DFT results

With PBEsol on rescaled r2SCAN geometries, we obtain for a freestanding 1.1-nm-thick (100)-oriented thin film of cobalt monosilicide in P2_13, no. 198 (20-atomic-layer slab, both surfaces Co/Si-terminated and cut 0.87 Å above the next Co/Si layer, ordered Cl adlayer on the top surface at 5.2 atoms/nm²) (remark: not checked against measurements) an adsorption energy per Cl atom (against ½ Cl2, negative if bound, without zero-point energy) of -1.98 eV.
With r2SCAN meta-GGA, we obtain for a freestanding 1.12-nm-thick (101)-oriented thin film of copper dialuminide in I4/mcm, no. 140 (atomic layers: 18, termination: Al on Cu (both surfaces), as-cut outer layer spacing: 0.34 Å, adsorbate: Cl (ordered, top surface), coverage: 4.3 atoms/nm²) (remark: not checked against measurements; for the clean film: partly reconstructed from the ideal cut) an adsorption energy per Cl atom (against ½ Cl2, negative if bound, without zero-point energy) of -2.56 eV.